Calculations on triclinic C11H6O4 (P-1) with r2SCAN+rVV10 yield a shear modulus of 6.8 GPa, a Young's modulus (Y) of 17.9 GPa, a lateral contraction ratio ν of 0.31, a crystallographic density Dx of 1.69 g cm⁻³, a K of 14.5 GPa and a universal anisotropy factor AU of 4.2.
With r2SCAN+rVV10, we obtain for monoclinic S4SnZr (C2/m) a Zr 4d orbital occupancy per atom of 2.5, a Sn 5s orbital occupancy per atom of 1.2, a tin 5s band centre (filled states only, valence band top at zero) of -8.05 eV, a Sn 5p orbital occupancy per atom of 2.0, a S 3p orbital occupancy per atom of 4.6 and a sulfur 3p band centre (filled states only, valence band top at zero) of -2.20 eV.
Calculations on orthorhombic AcMoO3 (Imma) with r2SCAN+U yield a hole effective mass along [100] of 2.7 mₑ, an effective hole mass along the crystallographic c axis of 4.6 mₑ and a hole mass along the b-axis of 5.9 mₑ.
With r2SCAN shifted to the HSE06 gap+SOC, we obtain for cubic FrPaTe3 (Pm-3m) an optical absorption coefficient for vertical transitions at a wavelength of 589 nm of 22 per μm and a limiting efficiency of a 0.5-micrometre-thick solar cell based on the direct absorption spectrum of 13.8 %.